We ran r²SCAN on CPV₂ MAX phase in P6₃/mmc and found that its ρ(300 K) is 19.3 micro-ohm cm.
When Pd3In in P63/mmc is calculated with r²SCAN, the ρ(300 K) is 12.4 micro-ohm cm.
We ran GGA-PBEsol on rock-salt hafnium nitride and found that its ρ(300 K) is 11.0 micro-ohm cm. Measurements on it find a resistivity of 33 μΩ cm (cubic, 298 K).
We ran GGA-PBEsol on AuTh₂ in I4/mcm and found that its ρ(300 K) is 56.0 micro-ohm cm.